Task: estimate the HSE06 ΔSCF result for a Si atom (bonded to 1 H at 1.46 Å and 3 O at 1.61 to 1.66 Å; 4.6 Å into the amorphous SiO2 from the interface at the Si face (0001) of 4H-SiC) in a stack of 4H-SiC slab with SiO2-covered polar surfaces (remark: atoms' shifts narrowly missed their lab check; one small model of the interface; the frozen core made Si's shifts 12% too large in test molecules; includes this model's interface dipole).
Answer: core-level Si 2p binding-energy shift (relative to the mean line inside the 4H-SiC) 1.78 eV

Task: estimate the r²SCAN ΔSCF on HSE06 geometries result for a Si atom (bonded to 3 O at 1.62 to 1.64 Å and 1 Si at 2.42 Å; 1.3 Å into the amorphous SiO2 from the interface) in a stack of SiO2 on Si(001) (remark: atoms' shifts narrowly missed their lab check; one small model of the interface; the frozen core made Si's shifts 12% too large in test molecules; includes this model's interface dipole).
Answer: core-level Si 2p binding-energy shift (relative to the mean line inside the Si) 2.95 eV

Task: estimate the PBEsol ΔSCF on r²SCAN geometries result for a Na–Zn defect pair (Na_i–Zn_Si) in Si (charge -1, atom: Si with 3 Si at 2.33 to 2.41 Å, 1 Zn at 2.45 Å and 1 Na at 2.72 Å, 2.4 Å from the defect) (remark: such values missed their lab check; one k-point can split like atoms by about 0.3 eV; the frozen core may make Si's shifts 10 to 20% too large).
Answer: core-level Si 2p binding-energy shift (relative to the perfect crystal) -0.81 eV